Calculated properties

HSE06 predicts that InGa2N3 (Cc, monoclinic) has a calculated minimum direct band gap of 2.16 eV.
PBEsol predicts that the (100) face of Pd2CuGa (I4/mmm, tetragonal) has a specific surface energy of 1.69 J/m^2.
PBE0 gives SrHfO3 (P4mm, tetragonal) a calculated bandgap of 6.12 eV. Experimentally, SrHfO3 (cubic perovskite, Pm-3m) has a band gap of 6.1 eV.
HSE06 gives SrPb2Ge2O7 (R-3c) a calculated bandgap of 4.48 eV.
r2SCAN+rVV10 predicts that the (10-13) face of Sb5Te4 (P-3m1, trigonal) has a specific surface energy of 0.37 J/m^2.
r2SCAN gives the (111) face of Pb2ScSbO6 (Pa-3, cubic) (remark: perhaps lowered by a distortion) a specific surface energy of 1.12 J/m^2.
r2SCAN+rVV10 gives Cs2ZnSnTe4 (Fddd, orthorhombic) (temperature: 300) a largest principal value of the r2SCAN BTE lattice thermal conductivity tensor at 300 K of 0.64 W m⁻¹ K⁻¹, a Tr(κL)/3 of the isotopically pure material at 300 K (BTE, r2SCAN functional) of 0.40 W m⁻¹ K⁻¹, a r2SCAN BTE 4ph share of heat-carrying phonon scattering at T = 300 K of 18.0 %, a mean free path above which phonons carry half of the heat at 300 K (Boltzmann transport, r²SCAN) of 5.3 nm, a BTE-calculated LTC along the a axis at 300 K using r2SCAN of 0.64 W m⁻¹ K⁻¹ and a b-axis κl at T = 300 K obtained by solving the BTE with the r²SCAN functional of 0.28 W m⁻¹ K⁻¹.
r2SCAN gives the (10-11) face of ScMoC2 (P6_3/mmc, hexagonal) a work function φ of 3.76 eV.
Eliashberg theory (on r2SCAN's linear response, with PBEsol's spin-orbit correction) predicts that Ta2Nb6O (I4/mmm, tetragonal) (spin-orbit: if heavy) has a ξ_clean (r²SCAN, incl. spin-orbit coupling correction, if any) of 191 nm, a relative width of the superconducting gap distribution on the Fermi surface in r2SCAN, with any spin-orbit coupling correction of 38 % and an electron–phonon coupling constant times mean square phonon energy (r2SCAN, including any spin–orbit correction) of 241 meV².
r2SCAN+rVV10 predicts that Nb2MoSb3Te4 (I-42m) has a formation energy of -0.31 eV/atom.
r2SCAN+rVV10 gives Li2SrCa2Ge2Te4Se2 (R-3m, rhombohedral) (remark: without LO-TO splitting) a maximum zone-center phonon frequency (no LO-TO splitting) of 334 1/cm.
Meep, on r2SCAN with the gap of HSE06 gives Sr2La3Nb3O14 (C2, monoclinic) (gap: HSE06, wavelength: 193, period: 100, width: 30, height: 150) a wire-grid extinction ratio (ER) at λ = 193 nm of 39.2 dB and a pass-axis transmittance of the wire grid at 193 nm of 26 %.
r2SCAN gives BaNb3S6 (P-62m) a shear modulus of elasticity of 34 GPa and a Young's modulus of 86 GPa.
HSE06 gives Pd2Se3 (Pmmn, orthorhombic) a calculated minimum direct band gap of 1.02 eV.
r2SCAN+rVV10 predicts that Pt3Hf4SnS16 (R-3m, rhombohedral) has a compression modulus of 41 GPa.
G0W0 from r2SCAN gives (BF3)(SeOF2)(CF4)2 (P1) (gap: G0W0) a calculated Eg^dir (G0W0, no excitonic effects) of 9.88 eV.
r2SCAN gives the (010) face of VB4 (Pnnm, orthorhombic) a specific surface energy of 2.75 J/m^2.
r2SCAN gives LiVN2 (I-42d, tetragonal) a compression modulus of 92 GPa.
r2SCAN predicts that the (11-20) face of RbZn2InO4 (R-3m, rhombohedral) has a specific surface energy of 0.83 J/m^2.
Boltzmann equation in PET-MAD, on a structure that the potential relaxed and DFT didn't gives CaSnO3 (R-3, rhombohedral) (temperature: 300) a relative coherence contribution to the lattice thermal conductivity at 300 K (BTE, machine-learned potential) of 2.82 %, a MLIP-BTE ratio of four-phonon to total scattering for heat-conducting modes at T = 300 K of 3.2 %, a phonon mean free path at 50% cumulative lattice thermal conductivity at 300 K (BTE, machine-learning potential) of 64.4 nm, a MLIP lattice thermal conductivity in the a direction at 300 K from the phonon BTE of 12.78 W m⁻¹ K⁻¹, a MLIP-based phonon thermal conductivity in the b direction at 300 K from Boltzmann transport theory of 12.78 W m⁻¹ K⁻¹ and a c-axis κ_lat at 300 K from Boltzmann transport with a machine-learned force field of 9.38 W m⁻¹ K⁻¹. In experiments on CaSnO3 (Pnma), the thermal conductivity is 0.03 W/(cm K) (337.4 K, specimen density 5.08 g/cm3, 0.57% water absorption, second run) and the thermal conductivity is 0.03 W/(cm K), or 3 W/(m K) (ceramic, 337.4 K, sample density 5.08 g/cm3, water absorption 0.57%, longitudinal heat flow).
r2SCAN predicts that ordered Fe7Ga0.5Al0.5 (Cmmm, orthorhombic) has a site magnetic moment (max.) of 2.85 μ_B, a saturation magnetization of 2.20 T, a spin polarization ratio at the Fermi energy (absolute value) of 38 % and an energetic preference for ferromagnetism over the lowest-lying alternative ordering of 53 meV per magnetic atom.
r2SCAN gives Au2AlRhO4 (P-3m1, trigonal) a calculated density of 10.24 g/cm^3, a formation energy with respect to competing phases of 61 meV atom⁻¹ and a cohesive energy of 4.73 eV/atom.
r2SCAN gives the (110) surface of FeCoNi6 (Fm-3m) a specific surface energy of 2.59 J/m^2.
r2SCAN gives AgCuB2Se4 (I-4, tetragonal) a calculated density of 5.85 g/cm^3, a formation energy with respect to competing phases of 76 meV atom⁻¹ and a cohesive energy of 3.79 eV/atom.